Within DFT-PBEsol, lithium metatantalate (LiTaO3) in R3c (LiNbO3-type structure, in shear on (0001) along [2-1-10], other stresses relaxed) (remark: the same calculation in r2SCAN missed its lab check) is found to have a theoretical shear strength at the first true-stress peak of 9.23 GPa. Within HSE06 on r2SCAN+rVV10 geometries, bulk BaTiO3 in the tetragonal P4mm phase (at -0.6% biaxial strain in its (001) plane) (remark: not checked against measurements) is found to have a theoretical bandgap energy of 3.35 eV.